First-principles data

BaS₆Sc₂Sr (Cm) by MACE-MPA-0+D3(BJ) (machine-learned potential) -> lowest zone-centre optic mode frequency (negative when imaginary) 64.73 1/cm
Ba₅SSeTe₃ (Cm), +1.8% shear strain between [001] and [010] by PET-OMAD-S (machine-learned potential) -> lowest zone-centre optic mode frequency (negative when imaginary) 44.18 1/cm
AlAsInP (P3m1), at 1 GPa by r2SCAN meta-GGA -> lowest zone-centre optic mode frequency (negative when imaginary) 63.52 1/cm, mean phonon thermal conductivity κ_ph at a temperature of 300 K 37.48 W m⁻¹ K⁻¹, lattice thermal conductivity perpendicular to the c axis at 300 K 39.76 W m⁻¹ K⁻¹, lattice thermal conductivity in the c direction at 300 K 32.92 W m⁻¹ K⁻¹, lattice thermal conductivity (κ_xx + κ_yy + κ_zz)/3 at 300 K with one isotope per element 37.57 W m⁻¹ K⁻¹
AlGaIn₂P₄ (Pm) by PET-OMAD-S (machine-learned potential) -> lowest zone-centre optic mode frequency (negative when imaginary) 49.54 1/cm
C₂INO (P1̄), at 2 GPa by HSE06+D3 -> lowest zone-centre optic mode frequency (negative when imaginary) 40.45 1/cm
ordered Hg₀.₂₅Cd₀.₇₅Te (Amm2) by Stillinger-Weber (force field) -> lowest zone-centre optic mode frequency (negative when imaginary) 46.14 1/cm
AlBN₂ (P4̄m2), at 2.5 GPa by r2SCAN meta-GGA -> lowest zone-centre optic mode frequency (negative when imaginary) 446.8 1/cm, mean phonon thermal conductivity κ_ph at a temperature of 300 K 108.9 W m⁻¹ K⁻¹, lattice thermal conductivity perpendicular to the c axis at 300 K 117.3 W m⁻¹ K⁻¹, lattice thermal conductivity in the c direction at 300 K 92.04 W m⁻¹ K⁻¹, lattice thermal conductivity (κ_xx + κ_yy + κ_zz)/3 at 300 K with one isotope per element 111.9 W m⁻¹ K⁻¹
Ta2VSi2Ge (Cmmm) by DFT (PBEsol) -> lowest zone-centre optic mode frequency (negative when imaginary) -97.19 1/cm
AuNi₂Pt₃ (P4/mmm), at 2.5 GPa by SevenNet-0 (machine-learned potential) -> lowest zone-centre optic mode frequency (negative when imaginary) 35.80 1/cm
CF₂La₂ (P3̄m1) by DFT (PBEsol) -> lowest zone-centre optic mode frequency (negative when imaginary) 92.03 1/cm
SrPtP2 (P2/m), on the lattice of SrPtAs2 by PET-OMAD-S (machine-learned potential) -> lowest zone-centre optic mode frequency (negative when imaginary) 69.17 1/cm
Ag₂BaSb₂Sr (P4̄m2) by r2SCAN meta-GGA -> lowest zone-centre optic mode frequency (negative when imaginary) -33.47 1/cm